Calculated properties

With r²SCAN, we obtain for O12PbSn7 in No. 1 a formation energy of -1.43 eV per atom.
With r²SCAN, we obtain for Br3ClCs4 in No. 221 (remark: without LO-TO splitting) a highest zone-center phonon of 82 cm⁻¹.
With r²SCAN, we obtain for NiSiY in No. 187 (remark: doubtful: it relaxed to a cell whose proportions differ from the given one's by over 8%) a density of states within about 0.2 eV of the Fermi level of 0.806 states/eV per atom, a mean Fermi velocity of 4.278 10⁵ m/s, a shear modulus (Hill average) of 45.10 GPa, a Young's modulus (Hill average) of 119.3 GPa, an elastic constant C11 of 192.2 GPa and an elastic constant C12 of 104.9 GPa.
With GGA-PBEsol, we obtain for F6MnSr in No. 166 a bulk modulus of 62 GPa.
Calculations on Ca2O10SiSnTi2 in No. 5 (ε_biax = +2.25% in the (010) plane) with GGA-PBEsol yield a lowest optical phonon at the zone centre (negative if imaginary) of -186.0 cm⁻¹.
Calculations on PbSn4SeTe4 in I4mm with GGA-PBEsol (remark: without LO-TO splitting) yield a highest zone-center phonon of 129 cm⁻¹.
Calculations on Li2O4SrTi in No. 121 with BEEF-vdW (remark: without LO-TO splitting) yield a highest zone-center phonon of 696 cm⁻¹.
Calculations on AgAuNb in No. 67 with r²SCAN (remark: without LO-TO splitting) yield a highest zone-center phonon of 244 cm⁻¹.
Calculations on Cu2O3Sr in No. 59 (-0.5% strain applied along the [001] axis) with GGA-PBEsol yield a lattice constant a of 3.912 Å, a lattice constant b of 11.43 Å, a lattice constant c of 3.476 Å, a density of 5.613 g/cm³, a mean distance to the nearest neighbour of 2.005 Å and a shortest distance from Sr to its first shell of neighbours of 2.608 Å.
With r²SCAN, we obtain for Al3Ru3W2 in No. 38 (remark: doubtful) an electron-phonon coupling constant λ of 0.372 and an electrons' mean free path at 300 K of 3.563 nm.
With GGA-PBEsol, we obtain for MoZr5 in No. 12 (ε_biax = -1.2% in the (001) plane) a volume of 20.6 Å³ per atom.
With GGA-PBEsol, we obtain for CuScSe2 in No. 164 a volume of 18.5 Å³ per atom.